Calculated properties

InAlP2 (space group P-4m2), Pb on Al's site, with the pure elements as reservoirs | HSE06 (remark: not checked against measurements) | formation energy for EF in the middle of the band gap: 2.40 eV | defect charge state q (EF at midgap): 1 e | defect formation energy at the valence band maximum (q = +1): 1.26 eV | defect formation energy at the valence band maximum (q = 0): 2.72 eV | defect formation energy at the valence band maximum (q = -1): 4.52 eV
wurtzite InN (space group P63mc), interstitial Ag | DD-RSH-CAM | shortest Ag–N separation, defect charge +1: 2.28 Å